the gas-phase reaction Ga(dmae)3 → Ga(dmae)2 + dmae (dmae: 2-dimethylaminoethoxo) was studied in ωB97M-V//PBE0-D3(BJ) (remark: not checked against measurements), where its bond dissociation enthalpy at 298 K equals 406.6 kJ mol⁻¹, its ΔGr at 298 K and 1 bar equals 342 kJ mol⁻¹, its ΔGr at 500 K and 1 bar equals 296 kJ mol⁻¹ and its ΔGr at 700 K and 1 bar equals 250 kJ mol⁻¹.

Within ωB97M-V//ωB97X-D3(BJ), the gas-phase silylation reaction MoCl4 + SiH4 → Mo(SiH3)Cl3 + HCl is found to have an Eckart transmission coefficient for the highest-energy transition state at 100 °C of 1.5, an Eckart transmission coefficient for the highest-energy transition state at 200 °C of 1.3, an Eckart transmission coefficient for the highest-energy transition state at 300 °C of 1.2 and an Eckart transmission coefficient for the highest-energy transition state at 400 °C of 1.1.